Computed values

When SiBr2N(CH3)2(ads) → N(CH3)2(ads) + SiBr2(ads) on Mo5Si3(110) with Si termination is calculated with optB88-vdW//rev-vdW-DF2 (remark: the same calculation in rev-vdW-DF2 missed its lab check), the activation energy from the adsorbed reactant is 0.57 eV.
We ran PBEsol+SOC + Landauer transport on C at the asymmetric 52.2° grain boundary (3 -4 0)/(2 -11 10) (Σ75) in fcc Ir (lowest arrangement found, 3.61 solute atoms per nm²) (remark: the same calculation in r2SCAN missed its lab check on pure metals' clean boundaries) and found that its solute contribution to the specific grain boundary resistance is 0.073 fΩ m², its Sharvin-corrected specific resistance is 0.685 fΩ m², its mean reflection coefficient for electrons arriving from the (3 -4 0) grain is 57.3 %, its mean reflection coefficient for electrons arriving from the (2 -11 10) grain is 56.7 % and its conductance per area from the Landauer formula is 0.8321 ×10¹⁵ S/m².
When SiHCl2 adsorbed on Si-terminated C54-TiSi2(111) precovered with 5.9 I per nm² (1.36 nm² cell) is calculated with RPBE//rev-vdW-DF2 (remark: the same calculation in rev-vdW-DF2 missed its lab check on clean surfaces; the surface itself rearranges; an adsorbed state may be short-lived; the layer has a lower arrangement that the search missed), the E_form (ref. HCl(g), SiH4(g), H2(g)) is -0.21 eV and the adsorption energy penalty vs. the clean surface (positive = weaker binding) is 1.17 eV.
We ran r2SCAN on an O atom (bonded to 2 In and 2 Zn; 3.50 Å from the defect) at an O vacancy with one H 4.6 Å away (charge +1; as H on metal; the missing O was bonded to 1 In and 3 Zn; the metals nearest to the vacant site are Zn at 1.9 Å, Zn at 2.3 Å, In at 2.6 Å, Zn at 2.9 Å and Ga at 3.2 Å) in non-crystalline InGaZnO4 formed by cooling at 270 kelvin per picosecond (remark: not checked against measurements; a learned potential made the glass; includes a lasting rearrangement of the glass; without the cell's charged background, about 0.2 eV higher per unit of positive charge; with the core hole its sign may differ) and found that its O 1s XPS binding energy shift (initial-state approximation) referenced to the mean of all O sites in the defect-free film is -0.81 eV and its initial-state contribution to the O 1s binding energy shift, referenced to the same atom with no defect present is -0.28 eV.
When an ordered monolayer of the phosphonic acid C2H7O3P (R-PO(OH)2 → RPO3H* + ½ H2, R = ethyl) on pristine Al(111) (packing density 3.63 molecules/nm², 1 per supercell) is calculated with BEEF-vdW on rev-vdW-DF2 geometries (remark: not checked against measurements; a thicker slab binds a little more weakly), the reaction energy per molecule relative to the uncoated surface and gas-phase molecules (negative = favorable) is -2.36 eV.
We ran rev-vdW-DF2 on the band of the Ge-S stretch of SH bonded to Ge and Hf (one mode per cell) at the reacting site after the step S-H* + HfCl4 → S-HfCl3* + HCl on Ge(100)-(2×1), with one SH and one H on each dimer, and every SH on the same side of the row (1.3 nm² cell) (remark: the product may have lower forms) and found that its mean bond distance of the stretching bonds is 2.357 angstrom.
We ran rev-vdW-DF2//r2SCAN+rVV10 on the reaction O-H* + Sb(OEt)3 → O-Sb(OEt)2* + EtOH (first ligand exchange) on m-HfO2(-111) surface with mixed hydroxylation, 2.3 bridging and 2.3 terminal OH per nm² (surface cell area 1.31 nm²) (remark: r2SCAN+rVV10 missed its lab check on barriers; crowded by its periodic images; other bonds change too; the saddle may be that of another motion) and found that its energy barrier measured from the adsorbed state is 0.53 eV, its ETS − E(separated reactants) is -1.55 eV and its Ea,rev (from adsorbed products) is 0.33 eV.
When a vacant Ti site in antiferrodistortive O3SrTi (overall spin moment 0 μB when the defect charge is 0, 1 μB when it is -1, metastable arrangement when it is 0) is calculated with DD-r2SCAN (remark: a lower electronic state was found; one charge is never the lowest (negative U); one charge would lose its carrier to a band; depends on the cell's size; may include a distortion of the host itself; such values missed their lab check), the reorganization energy in charge state 0, from the optimized geometry of charge state -1 is 0.78 eV, the Huang–Rhys factor on the q = 0 potential energy surface, starting from the q = -1 structure is 26, the effective phonon energy ħΩ in charge state 0, along the 0/-1 configuration coordinate is 20 meV, the reorganization energy in charge state -1, from the optimized geometry of charge state 0 is 1.16 eV, the Huang–Rhys factor on the q = -1 potential energy surface, starting from the q = 0 structure is 38 and the effective phonon energy ħΩ in charge state -1, along the 0/-1 configuration coordinate is 24 meV.
We ran r2SCAN on an ordered alloy with Ca substituting for 1 of 16 Cu atoms in Cu (space group No. 225) (neutral Cu15Ca cell of space group Im-3m, uniaxial tension along [110], other stress components relaxed) and found that its ΔV/V0 at 1% tensile strain is 0.3 %, its ΔV/V0 at 2.5% tensile strain is 0.6 %, its ΔV/V0 at 3.8% tensile strain is 0.9 %, its ΔV/V0 at 4.4% tensile strain is 1.0 %, its ΔV/V0 at 5% tensile strain is 1.1 % and its ΔV/V0 at 6.1% tensile strain is 1.2 %.
We ran harmonic transition-state theory on r2SCAN+rVV10//rev-vdW-DF2 on the reaction SiCl4* → SiCl3* + Cl* on Si-terminated NiSi2(111) precovered with 5.2 Cl per nm² (1.15 nm² surface supercell) (remark: the same calculation in rev-vdW-DF2 missed its lab check on clean surfaces' barriers) and found that its log10(kf/s⁻¹) at 200 °C is -2.1, its log10(kf/s⁻¹) at 300 °C is 0.5, its log10(kf/s⁻¹) at 400 °C is 2.3, its log10 of the backward rate constant in site⁻¹ s⁻¹ at 300 °C and unit coverages is -1.9 and its log10 of the reactive sticking probability at 300 °C, assuming no blocking by the layer is -11.1.
We ran r2SCAN on interstitial iron near the interface between Si4O5N2 and Si(001) (0.2 Å into the Si from interface 2, bonded to 1 N + 4 Si at charge +2, bonded to 1 N + 5 Si at charge -1) (remark: one site in one model; includes a wider rearrangement of the stack; not converged with the cell's size) and found that its effective correlation energy U for defect charge q = +1 is 1.55 eV, its effective correlation energy U for defect charge q = 0 is 0.49 eV and its effective correlation energy U for defect charge q = -1 is 0.10 eV.
When a Pb atom occupying a Nb lattice site in ferroelectric LiNbO3 (space group No. 161) (best-case growth conditions for incorporation, μ_Pb = -1.56 eV and μ_Nb = -7.72 eV with the elemental standard states as zero) is calculated with r2SCAN with HSE06 band edges (remark: not checked against measurements), the defect formation energy at the valence band maximum (q = +1) is 1.74 eV, the defect formation energy at the valence band maximum (q = -1) is 4.26 eV, the defect formation energy at the valence band maximum (q = -2) is 8.04 eV, the defect formation energy at the valence band maximum (q = -3) is 11.40 eV and the formation energy (EF = Eg/2) is 1.75 eV.